Computed values

## a-SiO$_{2}$ (4.1 OH/nm²), diethylzinc adsorbed on a full inhibitor layer of (dimethylamino)trimethylsilane (bound by SiMe3(NMe2) + H* → SiC3H9* + C2H7N; 2.8 per nm²), cell footprint 1.45 nm²
HSE06-D3(BJ)//r²SCAN+rVV10 results
remark: not checked against measurements; one patch of a glass that a learned potential made; the slab has a lower form
energy of molecular adsorption, with negative values meaning bound: -0.59 eV

## Al_2 cluster adsorbed on Ta(110), minimum-energy configuration found, non-reacted with the surface
RPBE results
remark: the same calculation in r2SCAN+rVV10 missed its lab check
per-atom dissociation energy of the supported cluster into isolated adatoms: 0.16 eV
reaction energy for cluster(N) → cluster(N−1) + isolated adatom, all adsorbed: 0.32 eV
energy per atom relative to the bulk metal: -0.30 eV
energy released per atom on forming the adsorbed cluster from free gas-phase atoms (positive if exothermic): 3.46 eV

## gaseous AlPhCl2⁺, doublet, cation of: dichloro(phenyl)aluminium
ωB97X-D3(BJ) results
central atom–ligand distance d(Al–C): 1.966 angstrom
central atom–ligand distance d(Al–Cl): 2.056 angstrom
angle C-Al-Cl: 116 deg
∠Cl–Al–Cl: 128 deg

## bixbyite In$_{2}$O$_{3}$, native O interstitial next to Zr replacing In, charge +1, C1 symmetry, local vibrational mode: the 2nd highest of 2, an asymmetric Zr-O-In stretch
HSE06 at r²SCAN's lattice results
remark: its lab check passed, but had no case like this; may lie within the host's longitudinal optical band
ν$_{harm}$: 664 cm^-1

## TiN (No. 225), shear plane (001), shear direction [110], remaining stresses zero
r2SCAN results
strain energy at 21% shear strain: 225.8 meV atom⁻¹
strain energy at 24.5% shear strain: 299.2 meV atom⁻¹
strain energy at 28% shear strain: 375.7 meV atom⁻¹
strain energy at 31.5% shear strain: 450.7 meV atom⁻¹

## gaseous In(NCO)⁻, doublet, anion of: (isocyanato)indium
ωB97X-D3(BJ) results
Hirshfeld charge on In: -0.35 e
Hirshfeld charge on the isocyanato ligand: -0.65 e
Hirshfeld spin density on In: 0.94
Hirshfeld spin population on the isocyanato ligand: 0.06

## an extra Ru atom in amorphous Ru50Zr50, relaxed from the largest voids, mean over sites
RPBE on r²SCAN geometries results
remark: the same calculation in r2SCAN missed its lab check; a learned potential made the glass; single hops understate the barrier to diffusion
lowest barrier for a single hop: 1.07 eV

## GaInZnO$_{4}$ (No. 160), Ca replacing In, ordered model, q = -1, n$_{def}$ = 1×10²⁰ cm⁻³, without phonon-carrier scattering
PBEsol (partly with r²SCAN force constants) + T-matrix and Boltzmann transport results
remark: the same calculation in r2SCAN missed its lab check on dopants that give free carriers; the real, disordered material conducts heat much less well
average defect scattering rate of 0.5 THz phonons from mass contrast alone: 0.0069 ns⁻¹
average defect scattering rate of 1 THz phonons from mass contrast alone: 0.10 ns⁻¹
average defect scattering rate of 1.5 THz phonons from mass contrast alone: 0.54 ns⁻¹
average defect scattering rate of 2 THz phonons from mass contrast alone: 1.2 ns⁻¹
average defect scattering rate of 3 THz phonons from mass contrast alone: 10 ns⁻¹
average defect scattering rate of 4 THz phonons from mass contrast alone: 22 ns⁻¹

## InP (space group F-43m) doped with 6.1×10²⁰ cm⁻³ Cd occupying 3.12% of the In sublattice, ordered neutral dopants, r2SCAN+rVV10 lattice parameters of the pristine host, spin-orbit coupling neglected
TASK on r²SCAN geometries results
remark: the same calculation in HSE06 missed its lab check
energy upshift ΔE of the fundamental absorption edge: 0.295 eV
optical effective mass of the valence-band holes: 0.505 m_e
unscreened plasma frequency: 1.29 eV

## the gas-phase ion-pair formation e⁻ + Mg(NEt2)(OH) → Mg(NEt2)⁺ (rearranged) + OH⁻ + e⁻
B2GP-PLYP-D3(BJ)//ωB97X-D3(BJ) results
remark: not checked against measurements
E$_{th}$ (thermochemical, 0 K): 9.54 eV

## La-doped anatase TiO$_{2}$ with 2 La substituting for Ti and 1 oxygen vacancy per 16 formula units, stress-free P1 structure, lowest-energy arrangement identified
r²SCAN+rVV10 results
remark: not checked against measurements; the anatase cell is partly reconstructed; functionals give different space groups
normalised weight w_O at the valence band edge: 0.96
proportion of the conduction band edge derived from titanium states: 0.94
proportion of the conduction band edge derived from oxygen states: 0.05

## the gas-phase dissociation WH2Cl⁻ → WH2 + Cl⁻
ωB97M-V//ωB97X-D3(BJ) results
remark: not checked against measurements
0 K dissociation energy: 2.45 eV

## interstitial H$_{2}$ in amorphous InGaZnO_x (In:Ga:Zn = 2:3:1), mean over sites beside voids
HSE06 results
remark: a learned potential made the glass; not checked against measurements
lowest single-step barrier for H$_{2}$ → M–H + OH (q = 0): 0.62 eV
smallest site-to-site hopping barrier of H$_{2}$ (one hop, charge 0): 1.01 eV

## reaction 3 Rh(C2H4)2Cp(g) + 2 Si2H6(g) → Rh3Si4(s) + 3 CpH(g) + 6 C2H4(g) + 9/2 H2(g)
RPBE//rev-vdW-DF2 results
remark: this method missed its lab check, putting depositions too far uphill
ZPE-uncorrected reaction energy (electronic energies only): -5.08 eV
reaction free energy at 200 °C with each gas at 1 bar: -10.72 eV
reaction free energy at 300 °C with each gas at 1 bar: -11.82 eV
reaction free energy at 400 °C with each gas at 1 bar: -12.91 eV

## single platinum solute atom on a substitutional site 2.1 Å below the (110) surface of molybdenum
RPBE on rescaled rev-vdW-DF2 geometries results
remark: the same calculation in rev-vdW-DF2 missed its lab check on pure metals
formation energy of substitutional Pt on the Mo site (referenced to the elemental solids): 0.39 eV
solute segregation energy (zero at the corresponding site 4.4 Å deep, negative where this site is more stable): 0.04 eV

## single gas-phase pair of neutral W atoms, state: lowest found, energy reference: free atoms
scalar-relativistic Hartree-Fock results
remark: not checked against measurements; lacks spin-orbit coupling, which matters here
E$_{int}$ at R = 1.8 Å: 5.563 eV
E$_{int}$ at R = 2 Å: 2.446 eV

## lattice diffusion of In in fcc Cu
PBEsol results
remark: the same calculation in r2SCAN missed its lab check
diffusion activation energy Q, including any defect formation: 1.79 eV

## clean (0001) surface of ruthenium, reaction HfCl4 → HfCl3* + Cl* at a full inhibitor layer of bis(dimethylamino)dimethylsilane (bound by SiMe2(NMe2)2 → SiC6H17N2* + ½ H2; 1.9 per nm²), less one molecule per cell,, surface cell area 1.57 nm², p = 10 Pa
transition-state theory on optB88-vdW//r²SCAN+rVV10 results
remark: not checked against measurements; the product can fall back, so it assumes a further step that takes 1 s; with estimated vibrations
log₁₀ of the net reaction rate per surface site (s⁻¹) at 150 °C, side reactions ignored: -2.0
log₁₀ of the net reaction rate per surface site (s⁻¹) at 250 °C, side reactions ignored: -1.5
log₁₀ of the net reaction rate per surface site (s⁻¹) at 350 °C, side reactions ignored: -1.2

## Si(100)-(2×1), with one Cl on each dimer atom, etch step (*Ge)2SiCl2 + Cl2(g) → (*Ge)SiCl3 + *GeCl (Cl2 breaking the Si-Ge back bond; once the site has reacted with 1 Cl2; Ge in place of two of the site's Si neighbours), 1.18 nm² cell
ωB97M-V//r²SCAN+rVV10 with a CCSD(T) cluster correction results
remark: not checked against measurements; includes the strain of a crowded layer
adsorption energy E$_{ads}$ prior to reaction, with negative values for exothermic adsorption: -0.18 eV
product energy with respect to the separated reactants: -2.50 eV

## W2N (I41/amd), Ti migration by the vacancy mechanism, on W's site, paired with a vacancy of W
r2SCAN results
remark: this method missed its lab check; may be off by 1 eV or more, as the host rearranges round the W vacancy; the host's order may not be its lowest; the ideal crystal is unstable in this method
extrinsic diffusion activation energy (fixed vacancy concentration): 5.10 eV

## SiH$_{2}$N(CH$_{3}$)$_{2}$ on Si-terminated C54-TiSi$_{2}$(111)
r²SCAN+rVV10//rev-vdW-DF2 results
remark: the same calculation in rev-vdW-DF2 missed its lab check
energy of formation from CH$_{4}$(g), NH$_{3}$(g), SiH$_{4}$(g) and H$_{2}$(g): 0.59 eV

## NH$_{2}$ adsorbate on Rh(111) precovered with acetylacetonate (acac) at an areal density of 1.3 nm⁻², 1.57 nm² cell, acac: acetylacetonate
rev-vdW-DF2 results
smallest bond length between N of the adsorbate and Rh of the surface: 2.06 angstrom
longest intra-adsorbate N-H bond length: 1.03 angstrom

## one W atom on free-standing monolayer 1H-WS2 with a vacancy of one W and three of its S neighbours (cut from the upper face)
rev-vdW-DF2 on r²SCAN+rVV10 geometries results
remark: not checked against measurements; the top is a crossing of two electronic states; assumes that the spin changes freely; leaving the opening costs more; this method shows no barrier at that structure
E$_{a}$ for penetration of the sheet from above, from the landing site: -0.11 eV

## amorphous indium gallium oxide with an atomic In:Ga ratio of 3:1, random atom, defect-free
LAK ΔSCF on r²SCAN geometries results
remark: not checked against measurements; a learned potential made the glass
average In 3d binding energy shift of 8 sites with respect to the In average in the defect-free film: 0.01 eV
ΔBE(In 3d) relative to the In mean in the defect-free film (min of 8 sites): -0.33 eV
ΔBE(In 3d) relative to the In mean in the defect-free film (max of 8 sites): 0.36 eV
1σ spread of the In 3d core-level binding-energy shift over 8 sites: 0.24 eV
avg. ΔBE(In 3d) (5 sites bonded to 5 O, vs. mean In BE of the defect-free film): 0.07 eV
avg. ΔBE(In 3d) (3 sites bonded to 6 O, vs. mean In BE of the defect-free film): -0.09 eV

## gas-phase ion-pair formation e⁻ + GeCl3(OiPr) → GeCl2(OiPr)⁺ + Cl⁻ + e⁻
B2GP-PLYP-D3(BJ)//ωB97X-D3(BJ) results
remark: not checked against measurements
E$_{th}$ (thermochemical, 0 K): 8.12 eV

## a-HfO$_{2}$ (6.7 OH/nm²), reaction O-[C6H11]* + HfCl4 → O-HfCl3* + [C6H11]Cl at a full inhibitor layer of 3-hexyne (bound by hexyne + H* → C6H11*; 2.5 per nm²), less one molecule per cell,, cell footprint 1.19 nm²
r²SCAN+rVV10 results
remark: one patch of a glass that a learned potential made
d$_{TS}$(C–Cl), reacting atoms: 3.71 angstrom
d$_{TS}$(Hf–O), reacting atoms: 1.97 angstrom
d$_{TS}$(C–O), reacting atoms: 2.51 angstrom
d$_{TS}$(Hf–Cl), reacting atoms: 2.38 angstrom

## an isolated pair of neutral Te and Pb atoms, lowest electronic state found, relative to the separate atoms
scalar-relativistic LDA results
remark: not checked against measurements
E$_{int}$ at R = 0.4 Å: 9084.4 eV
E$_{int}$ at R = 0.45 Å: 6384.2 eV
E$_{int}$ at R = 0.5 Å: 4645.3 eV
E$_{int}$ at R = 0.6 Å: 2615.5 eV
E$_{int}$ at R = 0.7 Å: 1522.1 eV
E$_{int}$ at R = 0.8 Å: 925.5 eV

## gas-phase dissociative ionization e⁻ + InF3(NCMe) → InF3⁺ + MeCN + 2 e⁻, NCMe: acetonitrile
B2GP-PLYP-D3(BJ)//ωB97X-D3(BJ) results
remark: not checked against measurements
E$_{th}$ (thermochemical, 0 K): 14.33 eV

## alpha-Al$_{2}$O$_{3}$ (No. 167), Re replacing Al
HSE06 results
lower limit of the stable charge states: -2 e

## native copper oxide modeled as Cu$_{2}$O(100) with 5.6 bridging OH nm⁻², reaction RuO4 → RuO3* + O*, cell footprint 1.43 nm²
optB88-vdW//r²SCAN+rVV10 results
remark: not checked against measurements; its electronic state is in doubt
energy change of reaction from isolated reactants to adsorbed products: -0.64 eV

## AlAu (No. 11), Al-rich by 0.2 at.%, β = 92°
RPBE + dilute-defect thermodynamics results
remark: the same calculation in r2SCAN missed its lab check on diffusion in compounds
effective activation energy at 300 °C of diffusion by the Al vacancy, formation plus migration (across (001)): 1.83 eV
effective activation energy at 300 °C of diffusion by the Au interstitial, formation plus migration (across (001)): 2.86 eV

## single Mn atom adsorbed on the bare Ta-terminated θ-TaN(0001) surface
transition-state theory on rev-vdW-DF2 results
remark: the same calculation in r2SCAN+rVV10 missed its lab check on barriers; only a scale, as the barrier is under 3 kT
surface-diffusion hop rate per path, lowest-barrier direction, 25 °C: 1.2e+11 s⁻¹
surface-diffusion hop rate per path, lowest-barrier direction, 100 °C: 1.7e+11 s⁻¹
surface-diffusion hop rate per path, lowest-barrier direction, 250 °C: 2.4e+11 s⁻¹
surface-diffusion hop rate per path, lowest-barrier direction, 400 °C: 3e+11 s⁻¹